DFT results

| Compound | Space group | System | Method | Electronic DOS in a window of about ±0.2 eV centered on the Fermi energy [states/eV per atom] |
|---|---|---|---|---|
| Pt2GeSi | Pmn21 | +0.75% uniaxial strain along [010] | PBE | 0.231 |